Calculated properties

crystal & symmetry & experiment & functional & result \\
\hline
Hg3(BO3)2 & R-3c & - & r2SCAN+rVV10 & calculated least direct gap 2.99 eV \\
hexagonal Ba3AsN & P63/mmc & - & HSE06 hybrid DFT & calculated least direct gap 1.46 eV \\
monoclinic TcTlO4 & P21/c & - & HSE06 hybrid DFT & calculated least direct gap 3.25 eV; calculated band gap with spin-orbit coupling 3.19 eV \\
KSnSb & R3m & - & HSE06 hybrid DFT & calculated least direct gap 0.93 eV \\
trigonal Zn2MnAs2 & P-3m1 & - & HSE06 hybrid DFT & calculated least direct gap 1.40 eV \\
CeSiO4 & I41/amd & - & HSE06 hybrid DFT & calculated least direct gap 3.29 eV \\
monoclinic Cu2RbCsSe2 & P21/m & - & HSE06 hybrid DFT & calculated least direct gap 2.52 eV \\
hexagonal ThOBr2 & P63/mmc & - & HSE06 hybrid DFT & calculated least direct gap 4.18 eV \\
orthorhombic WOBr3 & Immm & - & HSE06 hybrid DFT & calculated least direct gap 1.23 eV \\
rhombohedral TlSbSe2 & R-3m & TlSbSe2 (monoclinic, P21): band gap 0.82 eV (single crystal) & HSE06 hybrid DFT & calculated least direct gap 0.08 eV \\
rhombohedral TlRbO2 & R-3m & - & HSE06 hybrid DFT & calculated least direct gap 2.16 eV \\
orthorhombic Al4PbBaO8 & Imm2 & - & HSE06 hybrid DFT & calculated least direct gap 5.72 eV; density 4.89 g/cm³; energy above competing phases 11 meV/atom \\
tetragonal Hg2AgAsCl2 & I-42d & - & HSE06 hybrid DFT & calculated least direct gap 1.84 eV \\
trigonal GeB2O5 & P3221 & - & HSE06 hybrid DFT & calculated least direct gap 7.17 eV \\
layered CoLiO2 & R-3m & - & r2SCAN meta-GGA & calculated least direct gap 1.96 eV \\
monoclinic CuYTe2 & P21/m & - & r2SCAN+rVV10 & calculated least direct gap 0.75 eV \\
sulvanite VCu3S4 & P-43m & - & HSE06 hybrid DFT & calculated least direct gap 2.38 eV \\
RaBaTi2O6 & R3m & - & HSE06 hybrid DFT & calculated least direct gap 4.19 eV \\
monoclinic Sc2RbCsO4 & Pm & - & r2SCAN meta-GGA & calculated least direct gap 3.52 eV \\
monoclinic SbB5As4O20 & C2 & - & r2SCAN+rVV10 & calculated least direct gap 4.11 eV \\
Na4BaAsP & R3m & - & HSE06 hybrid DFT & calculated least direct gap 1.45 eV \\
monoclinic InTeCl & C2/m & - & HSE06 hybrid DFT & calculated least direct gap 1.98 eV \\
defect chalcopyrite Al2HgSe4 & - & - & HSE06 hybrid DFT & calculated least direct gap 2.41 eV; calculated band gap with spin-orbit coupling 2.27 eV \\
orthorhombic ThBaBr6 & Pmma & - & HSE06 hybrid DFT & calculated least direct gap 4.01 eV \\